| Crystal | System | Theory | Remark | ¹¹⁵In NMR quadrupolar coupling parameter C_Q [MHz] |
|---|---|---|---|---|
| amorphous In-Ga-Zn-O (In:Ga:Zn = 2:2:1) | In atom (bonded to 6 O; 3.49 Å from the defect) at interstitial H (charge +1; as a hydroxyl; nearest metals Zn at 2.4 Å, In at 2.6 Å, In at 2.7 Å, Zn at 2.8 Å and Ga at 2.9 Å) | LAK on r²SCAN geometries | such values missed their lab check, which had only other elements; a learned potential made the glass | -164 |